First-principles data

- V3RuRh4 [Amm2], neutral missing vanadium atom (Va_V) (site 1 of 3), 32-atom cell, from the pure elements: PET-OMat-S (machine-learned potential) defect formation energy 2.6 eV
- SrRh6SiAs3 [P-6m2], neutral missing Rh atom (v_Rh) (12-fold site), 33-atom cell, from the pure elements: DFT-HSE06 (remark: doubtful: it includes the strain energy of another functional's geometry) defect formation energy 1.9 eV
- Fe4PdNi7 [P-1], neutral missing Ni atom (v_Ni) (site 1 of 4), 24-atom cell, from the pure elements: MACE-MPA-0 (machine-learned potential) defect formation energy 1.5 eV
- ScAlN2 [Pm], neutral missing N atom (v_N) (site 5 of 8), 32-atom cell, from the pure elements: DFT-PBEsol defect formation energy 5.1 eV
- La6Ge2AsTe3 [P-1], neutral missing La atom (v_La) (next to 1 As, 2 Ge and 3 Te), 36-atom cell, from the pure elements: SevenNet-0 (machine-learned potential) defect formation energy 3.2 eV
- SnSi3CGe3 [Pmm2], neutral Ge-on-Sn antisite, 32-atom cell, from the pure elements: DFT-PBEsol defect formation energy -0.3 eV
- CsLuTe2 [R-3m], neutral missing Cs atom (v_Cs), 28-atom cell, from the pure elements: DFT-r2SCAN (remark: doubtful) defect formation energy 2.6 eV
- NbAu4Ag [P4/mmm], neutral missing Au atom (v_Au) (next to 8 Au and 4 Nb), 24-atom cell, from the pure elements: DFT-r2SCAN defect formation energy 1.6 eV
- Mg5Rh6Bi [C2/m], neutral missing Mg atom (v_Mg) (site 1 of 3), 36-atom cell, from the pure elements: PET-MAD-S 1.6 (machine-learned potential) defect formation energy 2.9 eV
- La2PtGa [P21/m], neutral missing Ga atom (v_Ga), 32-atom cell, from the pure elements: SevenNet-l3i5 (machine-learned potential) defect formation energy 1.1 eV
- Ca2Ag5Zn5 [Pmmm], neutral missing Ca atom (v_Ca) (next to 10 Ag and 8 Zn), 24-atom cell, from the pure elements: DFT-r2SCAN defect formation energy 2.6 eV
- HfCoAs [Pnma], neutral H in an interstitial position (H_i), 24-atom cell, from the pure elements: BEEF-vdW (remark: doubtful: it includes the strain energy of another functional's geometry) defect formation energy 0.8 eV